First-principles data

Ti5NbCo6 in Immm, orthorhombic, (010)-oriented surface, 9.7 Å thick film by DFT-PBEsol → γ_surf 3.0 J/m^2
TiFe2Ga in Fm-3m, (110) surface, 4.1 Å film by DFT (LDA) → magnetic moment 0.5 μB/atom
Pt5AlSn in P4/mmm, tetragonal by DFT-r2SCAN → DOS within ~0.4 eV of E_F 0.468 states/eV per atom
Zr3In in P63/mmc, hexagonal, Tl_In (site 2 of 2), site fraction 1/8 by r²SCAN+SOC → energy of substitution 0.5 eV